r2SCAN run on Ti2W3C3 (C2/m, #12) finished: heat of formation = -0.49 eV per atom
r2SCAN run on Sr5Sn2Ge (Fmmm, #69) finished: heat of formation = -0.74 eV per atom
r²SCAN+U run on Cr12O17 (C2, #5) finished: heat of formation = -2.26 eV per atom
r²SCAN+rVV10 run on Na7BiSn2O10 (C2, #5) finished: heat of formation = -1.77 eV per atom
r2SCAN run on Nb7Sb8Te6 (Im-3m, #229) finished: heat of formation = -0.33 eV per atom
r2SCAN run on DyZr3N2 (P21/c, #14) finished: heat of formation = -1.31 eV per atom
r²SCAN+rVV10 run on W3O3I5 (P21/c, #14), treated as non-magnetic finished: heat of formation = -0.92 eV per atom
r2SCAN run on CuInO (P-3, #147) finished: heat of formation = -0.90 eV per atom
r2SCAN run on CaC2As2 (Pm) finished: heat of formation = -0.48 eV per atom
r2SCAN run on Mg8GeSi3O16 (Cm, #8) finished: heat of formation = -2.92 eV per atom
r2SCAN run on Mg2ZrCr (P4/nmm, #129) finished: heat of formation = 0.04 eV per atom
r²SCAN+U run on melanothallite (Cu2OCl2) finished: heat of formation = -0.78 eV per atom [experimental value: formation enthalpy -384.65 kJ/mol (298 K)]
r2SCAN run on Nb3NiSi2 (Pmc21, #26) finished: heat of formation = -0.68 eV per atom
r2SCAN run on Ba2CaRuSb3 (P-1, #2) finished: heat of formation = -0.93 eV per atom
r2SCAN run on SrAl3Ge2 (R-3m, #166) finished: heat of formation = -0.36 eV per atom
r2SCAN run on Sc4InN5 (R-3m) finished: heat of formation = -1.72 eV per atom